According to HSEsol, Cu$_2$InGaO$_4$ in R$\bar{3}$m has a calculated direct gap E$_g$,dir of 2.938 eV.